Simulation summary

tetragonal ordered Sr₀.₅Ca₀.₅Cu₂Si₂ (space group No. 123) / r2SCAN, for the best-conducting or the mean polarisation (remark: above a zero of ε1 at 2.14 eV that is too damped to count) / lowest plasmon energy (best-conducting or mean polarization) 14.64 eV
ScRuSb (space group F-43m) / PBEsol with the coupling to phonons / Sommerfeld coefficient 21.11 mJ/(mol K²)
orthorhombic InPoBr (space group No. 59) / r2SCAN / crystal density 6.37 g/cm^3 / formation energy ΔEcp relative to the most competing phases 140 meV/atom / cohesive energy 2.48 eV/atom / electronic density of states at the Fermi level N(EF) 0.08 per eV per atom
trigonal GST124 / r2SCAN+D4 / average volume per atom 31.4 Å³ per atom
BaTlBi (space group P3m1) / HSE06 / calculated bandgap energy 0.80 eV
niter (potassium nitrate) / r2SCAN / crystal density 2.16 g/cm^3 / formation energy ΔEcp relative to the most competing phases -144 meV/atom / cohesive energy 3.89 eV/atom [experimental value: density 2.1 g/cm³ (298 K), cohesive energy 1804.1 kJ/mol (298 K)]
trigonal Cs₃LiAg₂Te₃ (space group No. 156) / DD-RSH-CAM with spin-orbit coupling / calculated bandgap energy 1.97 eV
Li2HgBr4 (space group Pmn21) / r2SCAN+rVV10 / low-frequency dielectric constant 6.4
tetragonal K₂PtO (space group No. 123) / HSE06 / formation energy from the elements -0.63 eV/atom
cubic Er₂Th₃Mg₃ (space group No. 229) / r2SCAN / crystal density 7.78 g/cm^3 / electronic density of states at the Fermi level N(EF) 1.032 per eV per atom
tetragonal SbOBr (antimony oxybromide) (space group No. 129) / r2SCAN, averaged at 300 K / avg. mh* 0.81 m_0
cubic Y₂TcH₆ (space group No. 225), spin-restricted / r2SCAN / crystal density 5.19 g/cm^3 / cohesive energy 3.78 eV/atom / electronic density of states at the Fermi level N(EF) 0.523 per eV per atom